First-principles data

| crystal | space group | case | theory | remark | resistivity times mean free path, ρλ (along c) [10⁻¹⁶ Ω m²] |
|---|---|---|---|---|---|
| YTaSb | P4/nmm | - | r2SCAN meta-GGA | - | 32.29 |
| AuAg5 | P4/mmm | - | r2SCAN meta-GGA | - | 10.61 |
| AgCoB | P4/nmm | on the lattice of MgCoB | r2SCAN meta-GGA | - | 10.87 |
| Ag3AuSn2 | P-3m1 | - | r2SCAN meta-GGA | - | 10.39 |
| ordered Ba<sub>0.2</sub>Sr<sub>0.8</sub> | R-3m | - | r2SCAN meta-GGA | - | 31.12 |
| CaPt<sub>3</sub>Al<sub>2</sub> | P6/mmm | - | r2SCAN meta-GGA | - | 7.187 |
| Ti<sub>2</sub>PdAgAl<sub>2</sub> | P-6m2 | - | r2SCAN meta-GGA | - | 4.684 |
| HfV2C2N | P3m1 | on the lattice of HfTi2C2N | r2SCAN meta-GGA | - | 42.83 |
| Nb<sub>2</sub>Ge<sub>3</sub> | I4/mmm | - | DFT (PBEsol) | - | 11.74 |
| Al2Cu3Ge | R-3m | - | DFT (PBEsol) | - | 8.779 |
| Sr2IrGa | R3m | - | r2SCAN meta-GGA | - | 30.11 |
| SrCuSn | P6<sub>3</sub>/mmc | on the lattice of SrCuGe | DFT (PBEsol) | doubtful: two programs disagree under PBEsol | 64.17 |
| TiGeSi | P4/mmm | on the lattice of WGeSi | r2SCAN meta-GGA | - | 10.77 |
| Pt<sub>2</sub>Al<sub>3</sub> | I4/mmm | on the lattice of Ru2Al3 | BEEF-vdW | - | 15.29 |
| BaZnSi | P63/mmc | - | DFT (PBEsol) | - | 83.36 |
| RuPt<sub>2</sub>AgAl<sub>2</sub> | P-4m2 | - | r2SCAN meta-GGA | - | 38.99 |
| CaTiIr | P4/nmm | - | r2SCAN meta-GGA | - | 33.96 |
| ordered Sr<sub>0.5</sub>Ca<sub>0.5</sub>Si<sub>2</sub> | I-4m2 | - | DFT (PBEsol) | - | 31.94 |
| TiHfAu | P4/nmm | - | r2SCAN meta-GGA | - | 21.00 |
| TaWGe | P4/nmm | on the lattice of TaVGe | r2SCAN meta-GGA | - | 24.26 |
| Ti<sub>2</sub>Pd<sub>2</sub>InGa | P-6m2 | - | DFT (PBEsol) | - | 4.992 |
| TaSn | P6/mmm | - | r2SCAN meta-GGA | - | 51.93 |
| alpha-titanium | - | - | r2SCAN meta-GGA | - | 10.44 |
| SrRu<sub>2</sub>P<sub>2</sub> | I4/mmm | - | r2SCAN meta-GGA | - | 24.22 |
| 1T-silicon ditelluride | - | - | DFT (PBEsol) | doubtful: two programs disagree under PBEsol | 89.89 |
| SrScAs | P4/nmm | - | r2SCAN meta-GGA | - | 25.42 |
| BaScSn | P4/nmm | - | r2SCAN meta-GGA | - | 24.56 |
| CaZn<sub>2</sub>SnSi | I-4m2 | - | DFT (PBEsol) | - | 114.2 |
| MgY<sub>2</sub>S<sub>3</sub> | P-3m1 | - | DFT (PBEsol) | doubtful | 143.9 |
| TaVSi2As2 | P4mm | - | r2SCAN meta-GGA | - | 43.47 |
| YRuSi | P4/nmm | on the lattice of YNiSi | r2SCAN meta-GGA | - | 15.09 |
| YTaGe | P4/nmm | - | DFT (PBEsol) | - | 16.69 |